Compound  Space group  System  Method  Result
RuBr3  C2/m  -  HSE06  total magnetic moment per atom 0.25 Bohr magnetons per atom
Ba2Zn2SiGe  P-6m2  -  mBEEF  volume 27.4 Å³/atom
Ga2TeS  R3m  at a pressure of 1 GPa  PBEsol on HSE06 bands+SOC  electron mobility averaged over all directions at 300 K 642.1 cm²/Vs; in-plane (basal) electron mobility at 300 K 538.0 cm²/Vs; μn (∥ c, T = 300 K) 850.1 cm²/Vs; hole mobility μh at 300 K (averaged over directions) 130.5 cm²/Vs; basal-plane hole mobility at 300 K 182.8 cm²/Vs; hole mobility along the c axis at 300 K 25.86 cm²/Vs
Fr2BaSrF6  Fm-3m  (111) plane strained biaxially by -1%  optB88-vdW  calculated smallest direct gap 5.539 eV